Simulation summary

With r2SCAN, we obtain for Nb2Ni [Fmmm] a density of 8.799 g/cm³, a mean distance to the nearest neighbour of 2.610 Å, a lattice constant a of 3.556 Å, a lattice constant b of 4.192 Å, a lattice constant c of 12.38 Å and a mean distance from the Ni site to its 12 nearest neighbours of 2.731 Å.
Calculations on Pt5CuZn4 [P4/mmm] with r2SCAN yield a density of 15.36 g/cm³, a mean distance to the nearest neighbour of 2.649 Å, a lattice constant a of 2.855 Å, a lattice constant c of 17.25 Å and a mean distance from the Cu site to its 12 nearest neighbours of 2.708 Å.
Calculations on HfZrMo2S4Se4 [C2/m] with rev-vdW-DF2 yield a density of 6.037 g/cm³, a mean distance to the nearest neighbour of 2.539 Å, a lattice constant a of 24.48 Å, a lattice constant b of 3.453 Å, a lattice constant c of 6.067 Å and a β of the conventional cell of 103.7 °.
Calculations on In5Ga3Te8 [P3m1] with r²SCAN+D3(BJ) yield a density of 5.524 g/cm³, a mean distance to the nearest neighbour of 2.715 Å, a lattice constant a of 4.217 Å, a lattice constant c of 35.22 Å and a mean distance from the Te site to its 3 nearest neighbours of 2.782 Å.
With r2SCAN, we obtain for SrCoPdO6 [P-31m] a density of 4.929 g/cm³, a mean distance to the nearest neighbour of 1.961 Å, a lattice constant a of 4.998 Å and a lattice constant c of 10.87 Å.
With r2SCAN, we obtain for Bi2SO6 [Cmce] a density of 8.519 g/cm³, a mean distance to the nearest neighbour of 1.931 Å, a lattice constant a of 5.276 Å, a lattice constant b of 15.20 Å, a lattice constant c of 5.310 Å and a mean distance from the S site to its 6 nearest neighbours of 1.792 Å.
With r²SCAN+rVV10, we obtain for TiSnTe4 [Cmc21] a density of 6.156 g/cm³, a mean distance to the nearest neighbour of 2.804 Å, a lattice constant a of 3.980 Å, a lattice constant b of 16.27 Å, a lattice constant c of 11.28 Å and a mean distance from the Ti site to its 8 nearest neighbours of 2.922 Å.
With PBEsol, we obtain for In5AgCu [I4mm] a density of 8.293 g/cm³, a mean distance to the nearest neighbour of 2.931 Å, a lattice constant a of 3.147 Å, a lattice constant c of 30.14 Å and a mean distance from the In site to its 12 nearest neighbours of 3.176 Å.